Formula & Symmetry & Case & Theory & Median phonon group velocity (heat-carrying modes, minimum-κ direction) [km/s] & Median τ of heat-carrying phonons along the direction of lowest κ [ps] \\
\hline
tetragonal YCoC & P4₂/mmc & 300 K & r2SCAN & 1.6 & 28 \\